Relaxed structures from a DFT study of these cases:
- H in place of one Si atom 0.6 Å below the Ni-terminated δ-Ni2Si(100) surface; axes b < a < c, H sits at the side of the vacancy
- H in place of one Si atom 3.1 Å below the Ni-terminated δ-Ni2Si(100) surface; axes b < a < c, H sits at the side of the vacancy
- H in place of one Si atom 3.5 Å below the Ni-terminated δ-Ni2Si(100) surface; axes b < a < c, H sits at the side of the vacancy

They can include metastable forms, forms that only their symmetry keeps from distorting, and reference structures, such as a clean host or a free molecule. Many lattices were held, and may come from another functional. Learned potentials proposed many of the starting structures, and made any amorphous part.

A slab (1 H, 40 Ni and 19 Si atoms), relaxed in rev-vdW-DF2 with the first 24 atoms held:
60
Lattice="7.9554 0 0 -3.4654 6.5672 0 0 0 25.6" pbc="T T F"
Ni 0.833 1.489 5.5
Ni -0.9 4.773 5.5
Ni 3.056 2.662 6.145
Ni 1.323 5.945 6.145
Si 6.811 0.446 6.372
Si 5.078 3.729 6.372
Si 2.833 0.446 6.732
Si 1.101 3.729 6.732
Ni -0.922 2.662 6.958
Ni -2.655 5.945 6.958
Ni 4.811 1.489 7.603
Ni 3.078 4.773 7.603
Ni 1.412 1.794 8.006
Ni -0.321 5.078 8.006
Ni 7.145 0.622 8.652
Ni 5.412 3.905 8.652
Si 3.39 2.838 8.878
Si 1.657 6.122 8.878
Si -0.588 2.838 9.238
Si -2.321 6.122 9.238
Ni 3.167 0.622 9.464
Ni 1.434 3.905 9.464
Ni 5.39 1.794 10.109
Ni 3.657 5.078 10.109
Ni 0.813 1.478 10.53
Ni -0.913 4.766 10.53
Ni 3.05 2.659 11.14
Ni 1.314 5.941 11.133
Si 6.805 0.443 11.405
Si 5.078 3.729 11.38
Si 2.825 0.437 11.75
Si 1.089 3.727 11.751
Ni -0.919 2.663 12.029
Ni -2.653 5.948 12.029
Ni 4.798 1.468 12.579
Ni 3.053 4.774 12.579
Ni 1.397 1.787 13.017
Ni -0.345 5.065 13.035
Ni 5.41 3.905 13.63
Ni 7.142 0.621 13.678
Si 3.385 2.836 13.883
Si 1.681 6.134 13.933
Si -0.647 2.8 14.35
Ni 3.138 0.591 14.435
Ni 1.392 3.899 14.435
Si -2.386 6.095 14.35
Ni 5.291 1.796 15.046
Ni 3.603 4.996 15.046
Ni 0.962 1.557 15.506
Ni -0.923 4.761 15.617
Ni 3.049 2.658 16.131
Ni 1.255 5.91 16.143
Si 2.738 0.427 16.749
Ni -0.959 2.49 16.679
Si 1.032 3.662 16.75
Ni -2.819 6.013 16.679
Si 5.016 3.697 16.758
Ni 4.765 1.385 17.375
Ni 2.967 4.794 17.376
H 2.114 6.363 17.533

A slab (1 H, 40 Ni and 19 Si atoms), relaxed in rev-vdW-DF2 with the first 24 atoms held:
60
Lattice="7.9554 0 0 -3.4654 6.5672 0 0 0 25.6" pbc="T T F"
Ni 0.833 1.489 5.5
Ni -0.9 4.773 5.5
Ni 3.056 2.662 6.145
Ni 1.323 5.945 6.145
Si 6.811 0.446 6.372
Si 5.078 3.729 6.372
Si 2.833 0.446 6.732
Si 1.101 3.729 6.732
Ni -0.922 2.662 6.958
Ni -2.655 5.945 6.958
Ni 4.811 1.489 7.603
Ni 3.078 4.773 7.603
Ni 1.412 1.794 8.006
Ni -0.321 5.078 8.006
Ni 7.145 0.622 8.652
Ni 5.412 3.905 8.652
Si 3.39 2.838 8.878
Si 1.657 6.122 8.878
Si -0.588 2.838 9.238
Si -2.321 6.122 9.238
Ni 3.167 0.622 9.464
Ni 1.434 3.905 9.464
Ni 5.39 1.794 10.109
Ni 3.657 5.078 10.109
Ni 0.812 1.479 10.527
Ni -0.914 4.764 10.53
Ni 3.049 2.66 11.144
Ni 1.316 5.939 11.134
Si 6.809 0.447 11.404
Si 5.08 3.729 11.389
Si 2.824 0.434 11.749
Si 1.087 3.728 11.754
Ni -0.921 2.665 12.04
Ni -2.653 5.944 12.033
Ni 4.8 1.464 12.572
Ni 3.063 4.782 12.578
Ni 1.382 1.776 13.003
Ni -0.356 5.061 13.037
Ni 5.401 3.898 13.649
Ni 7.13 0.624 13.679
Si 3.373 2.827 13.854
Si 1.667 6.13 13.926
Ni 3.122 0.585 14.419
Si -0.654 2.792 14.376
Ni 1.391 3.89 14.407
Si -2.4 6.092 14.357
Ni 5.272 1.783 15.035
Ni 3.571 5.015 15.048
Ni 0.958 1.56 15.501
Ni -0.935 4.737 15.637
Ni 3.035 2.653 16.088
Ni 1.269 5.901 16.126
Si 2.78 0.418 16.747
Si 1.006 3.671 16.738
Si 5.026 3.713 16.696
Ni -2.829 6.031 16.679
Ni -0.987 2.448 16.754
Ni 4.774 1.477 17.397
Ni 2.989 4.73 17.363
H 6.328 1.362 17.823

A slab (1 H, 40 Ni and 19 Si atoms), relaxed in rev-vdW-DF2 with the first 24 atoms held:
60
Lattice="7.9554 0 0 -3.4654 6.5672 0 0 0 25.6" pbc="T T F"
Ni 0.833 1.489 5.5
Ni -0.9 4.773 5.5
Ni 3.056 2.662 6.145
Ni 1.323 5.945 6.145
Si 6.811 0.446 6.372
Si 5.078 3.729 6.372
Si 2.833 0.446 6.732
Si 1.101 3.729 6.732
Ni -0.922 2.662 6.958
Ni -2.655 5.945 6.958
Ni 4.811 1.489 7.603
Ni 3.078 4.773 7.603
Ni 1.412 1.794 8.006
Ni -0.321 5.078 8.006
Ni 7.145 0.622 8.652
Ni 5.412 3.905 8.652
Si 3.39 2.838 8.878
Si 1.657 6.122 8.878
Si -0.588 2.838 9.238
Si -2.321 6.122 9.238
Ni 3.167 0.622 9.464
Ni 1.434 3.905 9.464
Ni 5.39 1.794 10.109
Ni 3.657 5.078 10.109
Ni 0.81 1.459 10.533
Ni -0.937 4.77 10.533
Ni 3.043 2.646 11.133
Ni 1.303 5.944 11.133
Si 6.817 0.432 11.413
Si 5.07 3.742 11.414
Si 1.081 3.719 11.723
Si 2.8 0.428 11.797
Ni -0.94 2.652 12.013
Ni -2.64 5.953 12.134
Ni 4.796 1.482 12.545
Ni 3.048 4.758 12.554
Ni 1.324 1.818 13.013
Ni -0.352 4.993 13.013
Ni 7.171 0.576 13.696
Ni 5.389 3.953 13.696
Si 3.374 2.804 13.807
H 4.718 5.638 13.818
Si 1.618 6.13 13.807
Ni 3.032 0.551 14.326
Si -0.652 2.805 14.31
Ni 1.401 3.889 14.403
Ni 5.302 1.75 14.977
Ni 3.606 5.052 15.012
Ni 0.859 1.479 15.541
Ni -0.894 4.802 15.541
Ni 2.975 2.614 16.019
Ni 1.237 5.908 16.019
Si 2.762 0.409 16.637
Si 6.705 0.378 16.574
Si 4.962 3.683 16.573
Ni -0.998 2.623 16.679
Si 1.028 3.693 16.701
Ni -2.719 5.913 16.718
Ni 4.734 1.451 17.313
Ni 2.995 4.73 17.322

A slab (1 H, 40 Ni and 19 Si atoms), relaxed in rev-vdW-DF2 with the first 24 atoms held:
60
Lattice="7.9554 0 0 -3.4654 6.5672 0 0 0 25.6" pbc="T T F"
Ni 0.833 1.489 5.5
Ni -0.9 4.773 5.5
Ni 3.056 2.662 6.145
Ni 1.323 5.945 6.145
Si 6.811 0.446 6.372
Si 5.078 3.729 6.372
Si 2.833 0.446 6.732
Si 1.101 3.729 6.732
Ni -0.922 2.662 6.958
Ni -2.655 5.945 6.958
Ni 4.811 1.489 7.603
Ni 3.078 4.773 7.603
Ni 1.412 1.794 8.006
Ni -0.321 5.078 8.006
Ni 7.145 0.622 8.652
Ni 5.412 3.905 8.652
Si 3.39 2.838 8.878
Si 1.657 6.122 8.878
Si -0.588 2.838 9.238
Si -2.321 6.122 9.238
Ni 3.167 0.622 9.464
Ni 1.434 3.905 9.464
Ni 5.39 1.794 10.109
Ni 3.657 5.078 10.109
Ni 0.807 1.459 10.531
Ni -0.933 4.766 10.52
Ni 3.039 2.66 11.125
Ni 1.297 5.945 11.142
Si 6.817 0.422 11.445
Si 5.066 3.75 11.429
Si 1.079 3.718 11.725
Si 2.79 0.448 11.77
Ni -0.941 2.65 12.007
Ni -2.642 5.959 12.129
Ni 4.777 1.491 12.551
Ni 3.066 4.766 12.568
Ni 1.312 1.815 13.015
Ni -0.363 5.019 12.993
Ni 7.159 0.553 13.716
Ni 5.382 3.944 13.706
Si 3.358 2.814 13.822
Si 1.622 6.128 13.815
H -1.7 5.417 14.013
Ni 3.009 0.552 14.333
Si -0.666 2.764 14.309
Ni 1.371 3.881 14.399
Ni 5.273 1.743 14.984
Ni 3.561 5.02 15.029
Ni -0.952 4.798 15.504
Ni 0.834 1.457 15.555
Ni 2.939 2.596 16.032
Ni 1.205 5.893 16.024
Si 6.68 0.37 16.558
Si 4.925 3.668 16.582
Si 2.738 0.391 16.657
Ni -1.026 2.625 16.676
Si 0.999 3.689 16.702
Ni -2.755 5.898 16.732
Ni 4.713 1.434 17.319
Ni 2.964 4.725 17.339

A slab (1 H, 40 Ni and 19 Si atoms), relaxed in rev-vdW-DF2 with the first 24 atoms held:
60
Lattice="7.9554 0 0 -3.4654 6.5672 0 0 0 25.6" pbc="T T F"
Ni 0.833 1.489 5.5
Ni -0.9 4.773 5.5
Ni 3.056 2.662 6.145
Ni 1.323 5.945 6.145
Si 6.811 0.446 6.372
Si 5.078 3.729 6.372
Si 2.833 0.446 6.732
Si 1.101 3.729 6.732
Ni -0.922 2.662 6.958
Ni -2.655 5.945 6.958
Ni 4.811 1.489 7.603
Ni 3.078 4.773 7.603
Ni 1.412 1.794 8.006
Ni -0.321 5.078 8.006
Ni 7.145 0.622 8.652
Ni 5.412 3.905 8.652
Si 3.39 2.838 8.878
Si 1.657 6.122 8.878
Si -0.588 2.838 9.238
Si -2.321 6.122 9.238
Ni 3.167 0.622 9.464
Ni 1.434 3.905 9.464
Ni 5.39 1.794 10.109
Ni 3.657 5.078 10.109
Ni 0.81 1.476 10.524
Ni -0.893 4.774 10.515
Ni 1.331 5.952 11.114
Ni 3.037 2.658 11.153
Si 5.076 3.724 11.356
Si 6.793 0.434 11.513
Si 2.877 0.448 11.796
Si 1.11 3.757 11.779
Ni -0.909 2.66 11.988
Ni -2.642 5.955 11.984
Ni 4.852 1.479 12.58
Ni 3.079 4.807 12.577
Ni 1.295 1.737 13.021
Ni -0.349 5.065 12.994
Ni 5.461 3.922 13.567
Si 3.4 2.818 13.795
Ni 6.984 0.535 13.855
H 2.439 5.529 14.092
Ni 3.153 0.621 14.306
Si -0.618 2.803 14.303
Ni 1.435 3.893 14.294
Si -2.353 6.111 14.294
Ni 5.265 1.969 15.038
Ni 3.737 4.872 15.032
Ni -0.756 4.838 15.47
Ni 0.876 1.508 15.566
Ni 1.476 6.031 15.603
Ni 2.992 2.624 16.087
Si 6.84 0.462 16.508
Si 2.929 0.347 16.595
Si 1.078 3.853 16.598
Ni -0.959 2.738 16.731
Ni -2.614 5.862 16.71
Si 4.91 3.635 16.884
Ni 4.849 1.34 17.299
Ni 2.983 4.883 17.308

A slab (1 H, 40 Ni and 19 Si atoms), relaxed in rev-vdW-DF2 with the first 24 atoms held:
60
Lattice="7.9554 0 0 -3.4654 6.5672 0 0 0 25.6" pbc="T T F"
Ni 0.833 1.489 5.5
Ni -0.9 4.773 5.5
Ni 3.056 2.662 6.145
Ni 1.323 5.945 6.145
Si 6.811 0.446 6.372
Si 5.078 3.729 6.372
Si 2.833 0.446 6.732
Si 1.101 3.729 6.732
Ni -0.922 2.662 6.958
Ni -2.655 5.945 6.958
Ni 4.811 1.489 7.603
Ni 3.078 4.773 7.603
Ni 1.412 1.794 8.006
Ni -0.321 5.078 8.006
Ni 7.145 0.622 8.652
Ni 5.412 3.905 8.652
Si 3.39 2.838 8.878
Si 1.657 6.122 8.878
Si -0.588 2.838 9.238
Si -2.321 6.122 9.238
Ni 3.167 0.622 9.464
Ni 1.434 3.905 9.464
Ni 5.39 1.794 10.109
Ni 3.657 5.078 10.109
Ni 0.798 1.471 10.529
Ni -0.906 4.769 10.511
Ni 3.036 2.652 11.136
Ni 1.326 5.948 11.121
Si 5.066 3.723 11.373
Si 6.777 0.428 11.536
Si 2.864 0.454 11.782
Si 1.124 3.75 11.782
Ni -0.908 2.661 12.001
Ni -2.647 5.957 12.001
Ni 4.838 1.494 12.581
Ni 3.097 4.792 12.581
Ni 1.305 1.74 13.028
Ni -0.362 5.057 12.965
Ni 5.447 3.924 13.588
Si 3.383 2.835 13.812
Ni 6.98 0.535 13.858
Ni 3.153 0.612 14.316
Si -0.637 2.786 14.31
Ni 1.418 3.901 14.316
H 0.643 5.587 14.255
Si -2.392 6.112 14.31
Ni 5.254 1.947 15.044
Ni 3.706 4.88 15.044
Ni -0.773 4.84 15.478
Ni 0.885 1.517 15.57
Ni 1.454 6.016 15.692
Ni 2.996 2.632 16.095
Si 6.828 0.455 16.476
Si 2.905 0.377 16.639
Si 1.083 3.829 16.639
Ni -0.958 2.732 16.721
Ni -2.618 5.878 16.722
Si 4.923 3.648 16.864
Ni 4.847 1.357 17.32
Ni 2.989 4.879 17.319
